Computed values

Q: What does RPBE//r2SCAN+rVV10 give for the etch step (*O)2(*SiCl)SiCl + Cl(g) → (*O)2SiCl2 + *SiCl• (Cl• breaking the Si-Si dimer bond; O inserted in two of its back bonds) on silicon (100)-(2×1) with a single chlorine on each dimer atom (1.18 nm^2 surface supercell) (remark: not checked against measurements; without the halogen atom's spin-orbit coupling)?
A: The adsorption energy before reaction (negative if bound) is -0.07 eV.

Task: estimate the HSE06-D3(BJ)//r2SCAN+rVV10 result for the reaction Mg-O-H* + SiCl4 → Mg-O-SiCl3* + HCl (next cycle's ligand exchange; following O-H* + MgCp2 → O-Mg(C5H5)* + CpH and then O-Mg(C5H5)* + H2O → O-Mg(OH)* + CpH; the grafted Mg is bonded to two O and one OH of the surface) on hydroxylated α-cristobalite SiO2(101) (single silanols, 4.9 OH/nm²) (slab area 1.63 nm² per cell) (remark: not checked against measurements; the starting surface has a lower form).
Answer: adsorption energy before reaction (negative if bound) -1.49 eV, reaction energy (from the separated reactants to the separated products) -0.78 eV, reaction energy (from the separated reactants to the separated products, at the best site found) -1.04 eV, reaction energy (from the separated reactants to the adsorbed products, before desorption) -1.25 eV and desorption energy of the gaseous product 0.47 eV